First-principles data

Formula, Symmetry, Case, Method, Remark, Result
In5As3S3, "Pmm2, orthorhombic", +2.4% equibiaxial strain in (010), DFT-r2SCAN, -, "energy relative to the unstrained cell 8.092 meV/atom; mean in-plane stress, positive in tension 1.889 GPa"
SiO2, "Ama2, orthorhombic", at a pressure of 16 GPa, DFT-r2SCAN, -, hole mass (harmonic mean over directions) 2.881 m_e
MnVBaP2, "I-4m2, tetragonal", -0.75% equibiaxial strain in (001), DFT-PBEsol, doubtful, lattice constant a 3.748 Å; lattice constant c 13.15 Å; density 5.486 g/cm³; mean distance to the nearest neighbour 2.518 Å; shortest distance from Ba to its first shell of neighbours 3.260 Å; longest distance from Ba to its first shell of neighbours 3.260 Å
Cs2N3Cl, "P4/mbm, tetragonal", -, DFT-PBEsol, -, static dielectric constant 7.7
SnPbK2GeTe4, "Cm, monoclinic", -, DFT-r2SCAN, -, hole mass (harmonic mean over directions) 0.307 m_e; median energy of the optical transitions 3.304 eV
MnHgSeTe, "P3m1, trigonal", at the lattice parameters of HgZnSeTe, DFT-PBEsol, -, density of states within about 0.2 eV of the Fermi level 0.279 states/eV per atom; spin polarisation near the Fermi level -64.81 %; largest spin moment on one atom 4.296 μB
TaInCd2O6, "R3, rhombohedral", -, HISS, -, mean electron effective mass 0.35 m_e
In2La2ZnMg, "Cmme, orthorhombic", -, DFT-PBEsol, doubtful: it relaxed to a cell whose proportions differ from the given one's by over 8%, formation energy -0.33 eV/atom
BiNa2Cs, "R3m, rhombohedral", -, DFT-HSE06, -, formation energy -0.42 eV/atom
C4H6AuF6N2P, "Pa-3, cubic", -, HLE16, doubtful, mean electron effective mass 3.06 m_e
CoCuLuBaO5, "P4mm, tetragonal", -, MVS, -, net magnetic moment 0.44 μB/atom
SmS2, "P2_1/c, monoclinic", -, DFT-PBEsol, -, formation energy -1.68 eV/atom